According to N12, a neutral vacancy on the Ir sublattice (VIr) in CuIr2Ta (I4/mmm) (supercell size: 32 atoms) has a density of states within about 0.4 eV of the Fermi level of 0.583 states/eV per atom.

According to PBEsol+DMFT, P-site Ge (GeP) in CrPS4 (C2/m) (1 in every 6 substituted) has a largest lasting moment of a d shell in the paramagnet of 3.093 μB and a largest instantaneous moment of a d shell of 3.301 μB.

At the DFT-HSE06 level, a neutral vacancy on the Mn sublattice (VMn) in MnO5Se2 (C2/c) (supercell size: 32 atoms) shows a computed widest gap near the Fermi level of 2.331 eV, a computed gap between filled and empty levels of 2.331 eV, a net spin moment of the cell of 13 μB and a largest spin moment on one atom of 4.425 μB.

According to DFT-HSE06, Ge2Ni2Sm (I4/mmm) has a computed band gap of 0.00 eV.

At the DFT-r2SCAN level, an AuGeP2(110) slab (I-42d) (5.9 Å thin film) shows a work function of 5.18 eV.

At the DFT (LDA) level, an IrO4Rb4(010) slab (C2/m) (9.7 Å thin film) shows a largest spin moment on one atom of 1.421 μB.

According to r2SCAN+D3(BJ)-ATM, the (101) surface of TiRh5Ga4 (P4/mmm) (11.5 Å film) has a surface energy of 2.41 J/m².

At the DFT-HSE06 level, Cd3HgSeTe4Zn (Pm) shows a computed band gap of 1.08 eV.

According to DFT-r2SCAN, GaInTe3 (P2_1/c) has a formation energy of -0.39 eV per atom.

According to DFT-PBEsol, B2BaIr2 (I4/mmm) has a density of states within about 0.2 eV of the Fermi level of 0.251 states/eV per atom.

At the DFT-r2SCAN level, an AsCrRh(10-10) slab (P-62m) (22.1 Å thin film) (remark: not the ground state) shows a density of states within about 0.2 eV of the Fermi level of 0.498 states/eV per atom, a spin polarisation near the Fermi level of 36.29 % and a largest spin moment on one atom of 3.699 μB.

According to DFT-HSE06, a MoTa3W2(010) slab (Cmmm) (13.6 Å thin film) has a computed band gap of 0.00 eV.